Ti4N5 in I4/m, tetragonal, (100)-oriented surface, slab thickness = 6.6 Å; PET-OMAD-S (machine-learned potential); surface energy 1.79 J/m²
MoSi2C3 in P63mc, neutral Si-on-Mo antisite, 48-atom cell; v2-sregTM; density of states within about 0.4 eV of the Fermi level 0.303 states/eV per atom
Sr2SnO4 in Cmce, (110) surface, 7.8 Å film; HISS; electron affinity 1.74 eV
Cs3NbO8 in I-42m, tetragonal, neutral interstitial fluorine (F_i), calculated in a cell of 24 atoms; DFT (PBEsol); net spin moment of the cell 1 μB; largest spin moment on one atom 0.199 μB
Sc2AsSb in P4/mmm, tetragonal; r2SCAN+SOC; density of states within about 0.4 eV of the Fermi level 0.136 states/eV per atom
LaYAuZn in F-43m, cubic; r2SCAN+SOC; density of states within about 0.4 eV of the Fermi level 0.784 states/eV per atom
chalcopyrite AgInTe2, lead on the indium site (Pb_In), 1 out of 8; DFT (PBEsol) (remark: doubtful); net spin moment of the cell 0.494 μB; largest spin moment on one atom 0.052 μB
InPd4Sb3 in Imm2, orthorhombic; DFT (PBEsol); volume 19.9 Å³ per atom
WRh2 in Fmmm, orthorhombic; DFT (PBEsol) (remark: doubtful: it relaxed to a cell whose proportions differ from the given one's by over 8%); density of states within about 0.4 eV of the Fermi level 0.798 states/eV per atom
Hf2Ta3VC6 in C2/m, (100) surface, 14.1 Å film; hybrid DFT (HSE06) (remark: doubtful: it includes the strain energy of another functional's geometry); surface energy 3.71 J/m²
MgCu5 in R32, rhombohedral; DFT (PBEsol); density of states within about 0.2 eV of the Fermi level 0.301 states/eV per atom
Ir2Ag3PtNi2Al8 in Amm2, orthorhombic; SCAN+rVV10 (remark: doubtful: it includes the strain energy of another functional's geometry); energy of mixing from IrPt2NiAl4 and IrAg2NiAl4 in the I4mm structure -9.536 meV/atom
CaOF in C2/m, Cl substituting for O, 1 in 8; DFT (PBEsol); substitution energy 1.93 eV
PdIn6 in P4/mmm, Sn substituting for In (site 1 of 3), 1 in 24; r2SCAN+SOC (remark: doubtful: it includes the strain energy of another functional's geometry); substitution energy 0.31 eV
ZrCoZn in P-62m, hexagonal, (10-10)-oriented surface, slab thickness = 11.7 Å; MACE-MPA-0 (machine-learned potential); surface energy 1.86 J/m²
Ba2YFe3O8 in P4/mmm, tetragonal, fluorine on the oxygen site (F_O) (site 3 of 3), 12.5% F doping; hybrid DFT (HSE06) (remark: not the ground state); density of states within about 0.4 eV of the Fermi level 0.004 states/eV per atom; net spin moment of the cell 14 μB; largest spin moment on one atom 4.149 μB
TaVRuAl in F-43m, cubic; PET-OMat-S (machine-learned potential) (remark: without LO-TO splitting); highest zone-center phonon frequency 314 cm⁻¹
Ra2Sn in Fm-3m, cubic, (111)-oriented surface, slab thickness = 14.7 Å; HSEsol; calculated band gap 0.19 eV
LaCuO2 in P6_3/mmc, hexagonal, lutetium on the lanthanum site (Lu_La), 1 out of 8; SCAN+rVV10 (remark: doubtful: the cell isn't fully relaxed); substitution energy 0.22 eV
TiNb2Ru3 in P-3m1, (11-20) surface, 4.4 Å film; DFT (PBEsol); density of states within about 0.2 eV of the Fermi level 0.843 states/eV per atom
TiMoSiGe in Pmm2, Bi substituting for Ge, 1 in 8; DFT (r2SCAN); lattice constant a 3.064 Å; lattice constant b 7.742 Å; lattice constant c 5.319 Å; mean distance from the doped site to its 12 nearest neighbours 2.943 Å; change in volume per atom 2.477 %
Cs2IrCl4Br2 in I4/mmm, tetragonal, (100)-oriented surface, slab thickness = 14.8 Å; hybrid DFT (HSE06); largest spin moment on one atom 0.672 μB
RhPdAs in P4/nmm, tetragonal, (100)-oriented surface, slab thickness = 5.8 Å; DFT (r2SCAN); mean distance to the nearest neighbour 2.417 Å; distance between the film's outermost nuclei 4.064 Å; shortest distance between two atoms 2.378 Å
stannite Cu2MnSnSe4 in I-42m, tetragonal; AM05; density of states within about 0.4 eV of the Fermi level 0.171 states/eV per atom; spin polarisation near the Fermi level 20.06 %; largest spin moment on one atom 4.467 μB